DFT results

Task: estimate the PBEsol result for ordered In₂.₅Ga₀.₅P₂Bi in P3m1, no. 156.
Answer: elastic stiffness c33 94.30 GPa, elastic stiffness c44 14.75 GPa, Voigt-Reuss-Hill Poisson ratio ν_VRH 0.339, polycrystalline longitudinal elastic wave velocity vl 3.654 km/s, polycrystalline shear wave velocity 1.804 km/s and θD^el 198.1 K

Task: estimate the r2SCAN result for NbSTe in P3m1 (on the lattice of VSTe).
Answer: average DOS within approximately ±0.2 eV of the Fermi level 0.761 states/eV per atom

Task: estimate the HSE06 result for SrMgAu₂Al₂ in P3̄m1, no. 164 (remark: without LO-TO splitting).
Answer: top zone-centre optical mode 300 cm^-1

Task: estimate the HISS+SOC result for In2AlGaB2N6 in P1 (at 3 GPa).
Answer: calculated energy band gap 3.61 eV